Hg(OH)F (space group P212121), (010) surface | band alignment in G0W0 (on r2SCAN's bands) | E_vac − E_VBM at the G0W0 level 8.40 eV
SrPr2Sc2O7 (100) surface (space group Cmc21), against: Si | band alignment in G0W0 (on r2SCAN's bands) (remark: from the mean of two faces 0.5 eV apart; about 0.4 eV less on a face of like energy; 4f levels left out) | E_vac − E_VBM at the G0W0 level 6.02 eV | electron affinity from one-shot GW -0.36 eV | G0W0 hole injection barrier from silicon at the most stable surface 0.09 eV | lower of the G0W0 electron and hole injection barriers from silicon 0.09 eV
SrBe2N2 (100) surface (space group I4/mcm) | G₀W₀@r2SCAN, with the vacuum from r2SCAN | E_vac − E_VBM at the G0W0 level 4.47 eV | electron affinity from one-shot GW 0.89 eV
ordered Cs0.5Na0.5Se (10-10) surface (space group P63/mmc) | band alignment in G0W0 (on r2SCAN's bands) | E_vac − E_VBM at the G0W0 level 4.80 eV | one-shot GW electron affinity at the most stable facet 2.14 eV
KBa2PCl2 (10-10) surface (space group P63mc) | band alignment in G0W0 (on r2SCAN's bands) (remark: about 0.9 eV less on a face of like energy) | E_vac − E_VBM at the G0W0 level 4.17 eV | one-shot GW electron affinity at the most stable facet 1.43 eV
zirconium tungstate (001) surface (space group P-1) | band alignment in G0W0 (on r2SCAN's bands) | E_vac − E_VBM at the G0W0 level 9.79 eV | one-shot GW electron affinity at the most stable facet 7.11 eV
K4MgSi2Se2 (001) surface (space group P-42m) | band alignment in G0W0 (on r2SCAN's bands) (remark: from the mean of two faces 0.3 eV apart) | E_vac − E_VBM at the G0W0 level 2.29 eV | one-shot GW electron affinity at the most stable facet 0.47 eV
BaAlON (space group Cmce), (001) surface | band alignment in G0W0 (on r2SCAN's bands) | E_vac − E_VBM at the G0W0 level 4.57 eV | electron affinity from one-shot GW 0.97 eV
Li2PbZnS4 (102) surface (space group I-4) | band alignment in G0W0 (on r2SCAN's bands) (remark: a learned potential puts a cut that couldn't be used 0.09 J/m² lower) | E_vac − E_VBM at the G0W0 level 7.38 eV | electron affinity from one-shot GW 4.83 eV
In5O5(OH)Cl4 (001) surface (space group P21/m) | band alignment in G0W0 (on r2SCAN's bands) | E_vac − E_VBM at the G0W0 level 9.47 eV | one-shot GW electron affinity at the most stable facet 6.85 eV
Li6Nb5WOF35 (001) surface (space group P1) | band alignment in G0W0 (on r2SCAN's bands) | E_vac − E_VBM at the G0W0 level 12.18 eV | electron affinity from one-shot GW 3.87 eV
Pb3Zr2TiO12 (space group Pc), (100) surface | band alignment in G0W0 (on r2SCAN's bands) | E_vac − E_VBM at the G0W0 level 8.78 eV | one-shot GW electron affinity at the most stable facet 7.14 eV
Li2TlCa4InO8 (110) surface (space group P4mm) | band alignment in G0W0 (on r2SCAN's bands) | E_vac − E_VBM at the G0W0 level 4.87 eV | electron affinity from one-shot GW 3.01 eV | G0W0 valence band offset (hole barrier) from rutile TiO2 -3.30 eV | G0W0 quasiparticle barrier height min(Φe, Φh) from TiO2 (rutile) -3.30 eV | G₀W₀ CBM of the lowest-energy facet referenced to the CBM of rutile TiO2 1.77 eV
Hg2(HF)(OH)2F2 (001) surface (space group P21) | band alignment in G0W0 (on r2SCAN's bands) | E_vac − E_VBM at the G0W0 level 9.83 eV | electron affinity from one-shot GW 5.88 eV
TiO3H4F2 (space group P-1), (001) surface | band alignment in G0W0 (on r2SCAN's bands) | E_vac − E_VBM at the G0W0 level 10.31 eV | one-shot GW electron affinity at the most stable facet 5.38 eV
Ga2AlGe3As3O18 (space group P312), (0001) surface | band alignment in G0W0 (on r2SCAN's bands) | E_vac − E_VBM at the G0W0 level 11.08 eV | one-shot GW electron affinity at the most stable facet 6.20 eV
Cs4MgS3 (100) surface (space group P-1) | band alignment in G0W0 (on r2SCAN's bands) (remark: about 1.6 eV less on a face of like energy) | E_vac − E_VBM at the G0W0 level 4.78 eV | electron affinity from one-shot GW 0.47 eV
InGa5O8F2 (001) surface (space group C2/m), atoms: as cut | band alignment in G0W0 (on r2SCAN's bands) | E_vac − E_VBM at the G0W0 level 10.74 eV | electron affinity from one-shot GW 6.30 eV
K3Mg2SbO6 (001) surface (space group C2/m) | band alignment in G0W0 (on r2SCAN's bands) | E_vac − E_VBM at the G0W0 level 2.87 eV | electron affinity from one-shot GW -3.29 eV
InNbMoO7 (0001) surface (space group P-3) | band alignment in G0W0 (on r2SCAN's bands) | E_vac − E_VBM at the G0W0 level 10.21 eV | one-shot GW electron affinity at the most stable facet 5.29 eV
Zn9O8(OH)F (100) surface (space group Pm) | band alignment in G0W0 (on r2SCAN's bands) | E_vac − E_VBM at the G0W0 level 9.48 eV | electron affinity from one-shot GW 6.38 eV
SnSiO2F4 (001) surface (space group Cmme) | band alignment in G0W0 (on r2SCAN's bands) (remark: the crystal distorts in a learned potential) | E_vac − E_VBM at the G0W0 level 12.44 eV | one-shot GW electron affinity at the most stable facet 4.57 eV
SrAl12Sb6Se10 (110) surface (space group I-43m) | band alignment in G0W0 (on r2SCAN's bands) (remark: from the mean of two faces 0.5 eV apart) | E_vac − E_VBM at the G0W0 level 6.41 eV | electron affinity from one-shot GW 3.67 eV
Rb5CuSb2 (10-11) surface (space group R-3m) | band alignment in G0W0 (on r2SCAN's bands) | E_vac − E_VBM at the G0W0 level 2.52 eV | electron affinity from one-shot GW 0.81 eV